First-principles data

With r²SCAN+rVV10, we obtain for CuI2O2Sr2 (I4/mmm) (at 600 K) a lattice thermal conductivity of 1.6 W/(m K), an isotopically pure lattice thermal conductivity of 1.6 W/(m K), a lattice thermal conductivity in 100 nm grains of 1.3 W/(m K), a lattice thermal diffusivity of 0.92 mm²/s, an isochoric heat capacity of 1.77 MJ/(m³ K) and a heat capacity weighted anharmonic linewidth percent of frequency of 6.8.

Calculations on Ba2MgSb2 (Ibam) (at 300 K) with r²SCAN+rVV10 yield a lattice thermal conductivity (a) of 1.2 W/(m K), a lattice thermal conductivity (b) of 1.2 W/(m K) and a lattice thermal conductivity (c) of 2.0 W/(m K).

With r²SCAN, we obtain for TbOCl (P4/nmm) (at 600 K) a lattice thermal conductivity (a) of 3.8 W/(m K), a lattice thermal conductivity (b) of 3.8 W/(m K) and a lattice thermal conductivity (c) of 0.84 W/(m K).

Calculations on As4Ca3Sr2 (P2_1/c) (at 600 K) with r²SCAN+rVV10 yield a lattice thermal conductivity (a) of 0.82 W/(m K), a lattice thermal conductivity (b) of 0.87 W/(m K) and a lattice thermal conductivity (c) of 0.90 W/(m K).

Calculations on CuS3Ta (Pnma) (at 600 K) with r²SCAN yield a lattice thermal conductivity (a) of 1.8 W/(m K), a lattice thermal conductivity (b) of 7.0 W/(m K) and a lattice thermal conductivity (c) of 1.9 W/(m K).

With r²SCAN, we obtain for O3TiTl2 (Pnma) (at 300 K) a lattice thermal conductivity of 1.0 W/(m K), an isotopically pure lattice thermal conductivity of 1.0 W/(m K), a lattice thermal conductivity in 100 nm grains of 0.90 W/(m K), a lattice thermal diffusivity of 0.57 mm²/s, an isochoric heat capacity of 1.79 MJ/(m³ K) and a heat capacity weighted anharmonic linewidth percent of frequency of 6.1.

With r²SCAN+rVV10, we obtain for Mn2PtSe6 (C2/m) (at 600 K) a lattice thermal conductivity (a) of 4.6 W/(m K), a lattice thermal conductivity (b) of 14 W/(m K) and a lattice thermal conductivity (c) of 3.4 W/(m K).

Calculations on AgCuHgS4Sn (I-4) (at 300 K) with r²SCAN yield a lattice thermal conductivity (a) of 1.1 W/(m K), a lattice thermal conductivity (b) of 1.1 W/(m K) and a lattice thermal conductivity (c) of 0.86 W/(m K).

Calculations on Ba2NiFe10Sn2O22 (P-3m1) (at 300 K) with r²SCAN+U yield a lattice thermal conductivity (a) of 5.0 W/(m K), a lattice thermal conductivity (b) of 5.0 W/(m K) and a lattice thermal conductivity (c) of 3.0 W/(m K).

Calculations on CuMgO6Se2 (C2/m) (at 600 K) with r²SCAN yield a lattice thermal conductivity (a) of 2.7 W/(m K), a lattice thermal conductivity (b) of 6.1 W/(m K) and a lattice thermal conductivity (c) of 3.9 W/(m K).

With r²SCAN, we obtain for CuO8P2Zn2 (P-1) (at 600 K) a lattice thermal conductivity (a) of 4.3 W/(m K), a lattice thermal conductivity (b) of 3.5 W/(m K) and a lattice thermal conductivity (c) of 2.8 W/(m K).

Calculations on Al2BeS4 (I-42m) (at 300 K) with r²SCAN yield a lattice thermal conductivity (a) of 27 W/(m K), a lattice thermal conductivity (b) of 27 W/(m K) and a lattice thermal conductivity (c) of 28 W/(m K).

With r²SCAN, we obtain for CuEr3GeS7 (P6_3) (at 300 K) a lattice thermal conductivity (a) of 1.8 W/(m K), a lattice thermal conductivity (b) of 1.8 W/(m K) and a lattice thermal conductivity (c) of 2.0 W/(m K).

Calculations on MgCdS2 (P3m1) (at 300 K) with r²SCAN yield a lattice thermal conductivity of 14 W/(m K), an isotopically pure lattice thermal conductivity of 14 W/(m K), a lattice thermal conductivity in 100 nm grains of 7.0 W/(m K), a lattice thermal diffusivity of 8.8 mm²/s, an isochoric heat capacity of 1.56 MJ/(m³ K) and a heat capacity weighted anharmonic linewidth percent of frequency of 1.1.

Calculations on AsGaSZn (R3m) (at 600 K) with r²SCAN yield a lattice thermal conductivity of 8.9 W/(m K), an isotopically pure lattice thermal conductivity of 9.0 W/(m K), a lattice thermal conductivity in 100 nm grains of 4.8 W/(m K), a lattice thermal diffusivity of 4.7 mm²/s, an isochoric heat capacity of 1.91 MJ/(m³ K) and a heat capacity weighted anharmonic linewidth percent of frequency of 3.2.

With r²SCAN+rVV10, we obtain for AsSSi (P-1) (at 300 K) a lattice thermal conductivity (a) of 7.4 W/(m K), a lattice thermal conductivity (b) of 20 W/(m K) and a lattice thermal conductivity (c) of 4.5 W/(m K).

Calculations on NiBr2 (nickel bromide) (R-3m) (at 300 K) with r²SCAN+U+rVV10 yield a lattice thermal conductivity (a) of 10 W/(m K), a lattice thermal conductivity (b) of 10 W/(m K) and a lattice thermal conductivity (c) of 1.1 W/(m K).

Calculations on O6SrW2 (C2/m) (at 300 K) with r²SCAN+U yield a lattice thermal conductivity (a) of 5.2 W/(m K), a lattice thermal conductivity (b) of 5.8 W/(m K) and a lattice thermal conductivity (c) of 3.1 W/(m K).

With r²SCAN+rVV10, we obtain for Ca2IP (R-3m) (at 600 K) a lattice thermal conductivity (a) of 1.7 W/(m K), a lattice thermal conductivity (b) of 1.7 W/(m K) and a lattice thermal conductivity (c) of 0.95 W/(m K).

With r²SCAN+rVV10, we obtain for InSiTe3 (P-31m) (at 600 K) a lattice thermal conductivity of 0.99 W/(m K), an isotopically pure lattice thermal conductivity of 0.99 W/(m K), a lattice thermal conductivity in 100 nm grains of 0.77 W/(m K), a lattice thermal diffusivity of 0.76 mm²/s, an isochoric heat capacity of 1.30 MJ/(m³ K) and a heat capacity weighted anharmonic linewidth percent of frequency of 5.1.

Calculations on BCu2InSe4 (I-4) (at 300 K) with r²SCAN yield a lattice thermal conductivity of 3.3 W/(m K), an isotopically pure lattice thermal conductivity of 3.4 W/(m K), a lattice thermal conductivity in 100 nm grains of 1.8 W/(m K), a lattice thermal diffusivity of 1.8 mm²/s, an isochoric heat capacity of 1.83 MJ/(m³ K) and a heat capacity weighted anharmonic linewidth percent of frequency of 3.1.

Calculations on Na5PaS5 (C2/m) (at 600 K) with r²SCAN yield a lattice thermal conductivity of 1.6 W/(m K), an isotopically pure lattice thermal conductivity of 1.6 W/(m K), a lattice thermal conductivity in 100 nm grains of 1.2 W/(m K), a lattice thermal diffusivity of 0.95 mm²/s, an isochoric heat capacity of 1.65 MJ/(m³ K) and a heat capacity weighted anharmonic linewidth percent of frequency of 7.3.

Calculations on Cs2AgVS4 (Fddd) (at 300 K) with r²SCAN+rVV10 yield a lattice thermal conductivity of 0.43 W/(m K), an isotopically pure lattice thermal conductivity of 0.43 W/(m K), a lattice thermal conductivity in 100 nm grains of 0.39 W/(m K), a lattice thermal diffusivity of 0.35 mm²/s, an isochoric heat capacity of 1.25 MJ/(m³ K) and a heat capacity weighted anharmonic linewidth percent of frequency of 6.2.

Calculations on MoO7SeZn2 (P2_1) (at 300 K) with r²SCAN yield a lattice thermal conductivity of 1.2 W/(m K), an isotopically pure lattice thermal conductivity of 1.2 W/(m K), a lattice thermal conductivity in 100 nm grains of 1.1 W/(m K), a lattice thermal diffusivity of 0.53 mm²/s, an isochoric heat capacity of 2.27 MJ/(m³ K) and a heat capacity weighted anharmonic linewidth percent of frequency of 5.1.

With r²SCAN, we obtain for Au2F8Pd (P2_1/c) (at 300 K) a lattice thermal conductivity of 2.0 W/(m K), an isotopically pure lattice thermal conductivity of 2.0 W/(m K), a lattice thermal conductivity in 100 nm grains of 1.7 W/(m K), a lattice thermal diffusivity of 0.84 mm²/s, an isochoric heat capacity of 2.43 MJ/(m³ K) and a heat capacity weighted anharmonic linewidth percent of frequency of 2.7.

Calculations on MnNb2O6 (Pbcn) (at 600 K) with r²SCAN+U yield a lattice thermal conductivity (a) of 2.5 W/(m K), a lattice thermal conductivity (b) of 2.5 W/(m K) and a lattice thermal conductivity (c) of 3.9 W/(m K).

Calculations on AuO2Rb (Cmcm) (at 600 K) with r²SCAN yield a lattice thermal conductivity (a) of 0.44 W/(m K), a lattice thermal conductivity (b) of 0.82 W/(m K) and a lattice thermal conductivity (c) of 5.1 W/(m K).

Calculations on NaFeAs (sodium iron arsenide) (P4/nmm) (at 300 K) with r²SCAN yield a lattice thermal conductivity (a) of 6.2 W/(m K), a lattice thermal conductivity (b) of 6.2 W/(m K) and a lattice thermal conductivity (c) of 2.8 W/(m K).

Calculations on K2Mn3(HPO3)4 (R-3m) (at 300 K) with r²SCAN+U yield a lattice thermal conductivity (a) of 2.9 W/(m K), a lattice thermal conductivity (b) of 2.9 W/(m K) and a lattice thermal conductivity (c) of 2.1 W/(m K).

Calculations on Cr2S4V (C2/m) (at 600 K) with r²SCAN yield a lattice thermal conductivity of 6.6 W/(m K), an isotopically pure lattice thermal conductivity of 6.6 W/(m K), a lattice thermal conductivity in 100 nm grains of 4.7 W/(m K), a lattice thermal diffusivity of 2.8 mm²/s, an isochoric heat capacity of 2.39 MJ/(m³ K) and a heat capacity weighted anharmonic linewidth percent of frequency of 1.5.

Calculations on La2OSe2 (Pnma) (at 300 K) with r²SCAN+rVV10 yield a lattice thermal conductivity of 2.3 W/(m K), an isotopically pure lattice thermal conductivity of 2.3 W/(m K), a lattice thermal conductivity in 100 nm grains of 1.7 W/(m K), a lattice thermal diffusivity of 1.5 mm²/s, an isochoric heat capacity of 1.54 MJ/(m³ K) and a heat capacity weighted anharmonic linewidth percent of frequency of 1.9.

With r²SCAN+rVV10, we obtain for Al2Cu2STe3 (C2) (at 300 K) a lattice thermal conductivity (a) of 8.2 W/(m K), a lattice thermal conductivity (b) of 7.2 W/(m K) and a lattice thermal conductivity (c) of 7.8 W/(m K).